Calculated properties

B3LYP-D4/C-PCM with no outer waters run on [Pd(C₂H₈N₂)(H₂O)₂]²⁺(aq), square planar, singlet, ligand bound by 2 amine N; ligand, in any protonation state: ethylenediamine finished: largest harmonic wavenumber = 3788 cm^-1
B3LYP-D4/C-PCM with no outer waters run on aqueous [Cu(C₂H₂N₃)(H₂O)₅]⁺ ion, octahedral, doublet, ligand bound by 1 ring N; ligand, in any protonation state: 1,2,4-triazole finished: largest harmonic wavenumber = 3842 cm^-1
B3LYP-D4/C-PCM with no outer waters run on [CoCl₄]²⁻ dianion in the aqueous phase, tetrahedral, quartet finished: largest harmonic wavenumber = 276 cm^-1
B3LYP-D4/C-PCM with no outer waters run on C₄H₄NO₂⁻(aq), singlet; ligand, in any protonation state: succinimidate finished: largest harmonic wavenumber = 3117 cm^-1
B3LYP-D4/C-PCM with no outer waters run on [VO(O₂)(OH)(H₂O)₃] in water, distorted pentagonal bipyramidal, singlet, ligand bound by 2 O; ligand, in any protonation state: peroxide finished: largest harmonic wavenumber = 3847 cm^-1
B3LYP-D4/C-PCM with no outer waters run on aqueous C3H4N2, singlet, protonated at ring N; ligand, in any protonation state: pyrazole finished: largest harmonic wavenumber = 3608 cm^-1
B3LYP-D4/C-PCM with no outer waters run on Rh(OH)₄(H₂O)₂⁻ (aq), octahedral, S = 0 finished: largest harmonic wavenumber = 3790 cm^-1
B3LYP-D4/C-PCM with no outer waters run on aqueous [Ru(C9H6NO)(H2O)4]²⁺, octahedral, doublet, ligand bound by 1 phenolic O and 1 ring N; ligand, in any protonation state: 8-hydroxyquinolinate finished: largest harmonic wavenumber = 3803 cm^-1
B3LYP-D4/C-PCM with no outer waters run on C₆H₁₀NO₆⁺ in aqueous solution, singlet, protonated at amine N and carboxyl O ×3; ligand, in any protonation state: nitrilotriacetate finished: largest harmonic wavenumber = 3684 cm^-1
B3LYP-D4/C-PCM with no outer waters run on BF(OH)₃⁻ (aq), singlet with a tetrahedral ligand arrangement finished: largest harmonic wavenumber = 3822 cm^-1
B3LYP-D4/C-PCM with no outer waters run on [CrF₂(OH)₃(H₂O)]²⁻ dianion in the aqueous phase, octahedral coordination, spin quartet finished: largest harmonic wavenumber = 3819 cm^-1
B3LYP-D4/C-PCM with no outer waters run on RuO₂F₂(OH)⁻ (aq), trigonal bipyramidal, triplet finished: largest harmonic wavenumber = 3693 cm^-1
B3LYP-D4/C-PCM with no outer waters run on aqueous-phase [Y(H₂O)₈]3+, CN = 8, square antiprismatic, total spin 0 finished: largest harmonic wavenumber = 3833 cm^-1
B3LYP-D4/C-PCM with no outer waters run on [Ni(NH₃)₂(H₂O)₄]²⁺(aq), octahedral, spin multiplicity 3 finished: largest harmonic wavenumber = 3828 cm^-1
B3LYP-D4/C-PCM with no outer waters run on aqueous [MoO2(C6H5O)(OH)(H2O)2], distorted octahedral, singlet, ligand bound by 1 phenolic O; ligand, in any protonation state: phenolate finished: largest harmonic wavenumber = 3836 cm^-1
B3LYP-D4/C-PCM with no outer waters run on [Zr(SO₃)(OH)₂(H₂O)₄] in water, dodecahedral, singlet, ligand bound by 2 O; ligand, in any protonation state: sulfite finished: largest harmonic wavenumber = 3831 cm^-1